a (210)-oriented ZnBe₃Te₄ surface (P4̄3m, cubic) (top layer a half-occupied layer of Be, then Te, from the bulk band edges) was studied in HSE06, where its valence band maximum below the vacuum level equals 5.74 eV. a (011̄1)-oriented Na₂(NH₃)₂B₁₂H₁₂ surface (P3̄m1, trigonal) (top layer a half-occupied layer of H, then a half-occupied layer of H and H₂B, from the bulk band edges) was studied in r²SCAN+rVV10, where its valence band maximum below the vacuum level equals 7.37 eV.